Simulation summary

| crystal | symmetry | case | functional | remark | result | experiment |
|---|---|---|---|---|---|---|
| kyanite (Al2SiO5) | P-1, triclinic | Bi-on-Si substitution (Bi_Si) (site 1 of 2), sublattice concentration 1/4 | DD-RSH-CAM | doubtful | calculated max. energy gap near EF 3.447 eV | undoped Al2SiO5 (kyanite, P-1): band gap = 9.4 eV (300 K, normal-incidence specular reflectance) |
| CrRuFeGe (chromium ruthenium iron germanide) | R3m, rhombohedral | neutral Ge vacancy defect (Vac_Ge), vs. pure elements, 32 atoms/cell | PBEsol | - | E_f 2.94 eV | - |